Calculated properties

compound  symmetry  case  method  remark  result  observed
LaAuZnAs2  P3m1  -  DFT-PBEsol  doubtful: the cell is unstable against strain in DFT  elastic constant C11 141.2 GPa; elastic constant C12 51.94 GPa; elastic constant C13 46.87 GPa; elastic constant C33 129.6 GPa; elastic constant C44 -41.49 GPa  -
strontium dicarbide-II  C2/c  -  DFT-PBEsol  -  shear modulus (Hill average) 14.07 GPa; Young's modulus (Hill average) 38.42 GPa; Poisson's ratio (Hill average) 0.365; longitudinal speed of sound in a polycrystal 4.485 km/s; transverse speed of sound in a polycrystal 2.065 km/s  -
Mg5S3SeTe  Imm2  at 1 GPa  r2SCAN+D3(BJ)-ATM  -  mean electronic relative permittivity 4.180; long-wavelength refractive index (mean over directions) 2.044  -
CaIO6RbSr  R3  at 10 GPa  PET-OMat-S (machine-learned potential)  -  volume 14.7 Å³/atom  -
TiVB4  P6/mmm  2 + 2 superlattice  DFT-PBEsol  -  density of states within about 0.4 eV of the Fermi level 0.277 states/eV per atom  -
Fe4PdV  F-43m  on the lattice of NbFe4Pd  PBEsol+DMFT  -  largest lasting moment of a d shell in the paramagnet 1.601 μB; largest instantaneous moment of a d shell 2.304 μB; mass enhancement of the quasiparticles 3.783  -
CoPTi2  Amm2  -  DFT-PBEsol  without LO-TO splitting  highest zone-center phonon 403 cm-1  -
Si3C  P-3m1  +1% uniaxial strain along [11-20]  DFT-HSE06  -  density of states within about 0.2 eV of the Fermi level 0.119 states/eV per atom; energy relative to the unstrained cell 0.656 meV/atom; uniaxial stress, positive in tension 1.560 GPa  -
AgAu2Ga2Sc  P-3m1  on the lattice of YAu2AgGa2  TM  -  density of states within about 0.2 eV of the Fermi level 0.493 states/eV per atom  -
monoclinic Pt3Si  -  -  DFT-r2SCAN  -  formation energy -0.53 eV/atom  Pt3Si (phase not stated): formation enthalpy = -211 kJ/mol (298 K)
Sc3Sn  P63/mmc  -  DFT-r2SCAN  -  density of states within about 0.2 eV of the Fermi level 1.650 states/eV per atom  -
Mo3S5Te  P3m1  -  optB88-vdW  -  volume 19.4 Å³/atom  -
Ga3Hf2Ir3Mg3Ti  Imm2  +2.4% biaxial strain in the (001) plane  vdW-DF2  -  calculated band gap 0.70 eV  -
Al2Cd2Te6Zn  P1  -  SG4  -  hole mass (harmonic mean over directions) 0.419 m_e  -
AsCa2Rh3  R-3m  -1% biaxial strain in the (0001) plane  DFT-r2SCAN  -  lattice constant a 5.468 Å; lattice constant c 12.02 Å; density 7.426 g/cm³; mean distance to the nearest neighbour 2.680 Å; shortest distance from Rh to its first shell of neighbours 2.550 Å; longest distance from Rh to its first shell of neighbours 3.130 Å  -
Cu2GaZr  Fm-3m  -1.5% uniaxial strain along [111]  DFT-HSE06  without LO-TO splitting  highest zone-center phonon 220 cm-1  -